Computed values

DFT (PBEsol) run on Nb4MoCN4 (space group P3m1), neutral Nb vacancy (site 1 of 4), 40-atom cell, from the pure elements finished: defect formation energy = 4.33 eV
SOGGA run on Pt3Ti5 (space group P6_3/mcm, No. 193), neutral Ti vacancy (VTi) (15-fold site), 32-atom simulation cell, Ti-rich chemical potentials (remark: doubtful: it includes the strain energy of another functional's geometry) finished: defect formation energy = 3.66 eV
DFT-LDA run on ordered Cu3In0.5Ga0.5 (space group P-6m2, No. 187), neutral In antisite on the Cu site (InCu) (site 2 of 2), 24-atom cell, chemical potentials of the pure elements (remark: doubtful: it includes the strain energy of another functional's geometry) finished: defect formation energy = 0.50 eV
PBEsol+D3(BJ) run on Al5InSb6 (space group Pm, No. 6), neutral interstitial Al (Al_i), 24-atom cell, chemical potentials of the pure elements (remark: doubtful: it includes the strain energy of another functional's geometry) finished: defect formation energy = 2.04 eV